With PBE, we obtain for ordered Cs<sub>0.5</sub>K<sub>0.5</sub>NbO<sub>3</sub> (P4/mmm, #123) an electron effective mass of 0.39 m0. With PBE+D3, we obtain for Mg<sub>2</sub>PI (R3m, #160) an electron effective mass of 0.19 m0. Calculations on AgAlS<sub>2</sub> (P3m1, #156) (+2% axial strain along [1-100] at fixed cross-section) with PBE+D3(BJ) yield an electron effective mass of 0.19 m0. Calculations on CsBa2PI2 (P-6m2) with optB86b-vdW yield an electron effective mass of 0.40 m0. With LDA, we obtain for 2H-GaP (+0.8% (10-10) biaxial strain) an electron effective mass of 0.17 m0. Experiment gives unstrained GaP (F-43m) an electron mass of 0.34 m_e (minimum on [100] axis, liquid-helium temperature). Calculations on Sc3AlN4 (R-3m) (-1% uniaxial strain along [11-20]) with LAK (remark: doubtful) yield an electron effective mass of 0.34 m0. Calculations on ScCu<sub>2</sub>GaO<sub>4</sub> (P-3m1, #164) (+3% (0001) biaxial strain) with PBE yield an electron effective mass of 0.45 m0. With AM05, we obtain for LiAgF<sub>2</sub> (Cm, #8) (-2.4% uniaxial deformation along [100]) an electron effective mass of 0.76 m0. Calculations on ordered AlP<sub>0.5</sub>As<sub>0.5</sub> (Ima2, #46) with PBEsol yield an electron effective mass of 0.29 m0. With PBE, we obtain for Ge<sub>2</sub>N<sub>2</sub>O (Cmc2<sub>1</sub>, #36) an electron effective mass of 0.32 m0. Calculations on InScO3 (C2/m) (on the lattice of InGaO3) with rSCAN yield an electron effective mass of 0.47 m0. With PBEsol, we obtain for MgGeAs2 (Pna21) (remark: doubtful) an electron effective mass of 0.07 m0.